| Formula | System | Theory | Remark | Position of the +1/0 charge transition level relative to the valence-band maximum of 4H-SiC [eV] | Position of the -1/-2 charge transition level relative to the valence-band maximum of 4H-SiC [eV] |
|---|---|---|---|---|---|
| C in place of Si close to the boundary between the SiO2 film and the 4H-SiC(11-20) substrate | 0.9 Å into the 4H-SiC from interface 1, at a site bonded to 3 C + 1 O | r²SCAN | one site in one model; one charge is only metastable; the same calculation in HSE06 missed its lab check | -0.50 | 3.04 |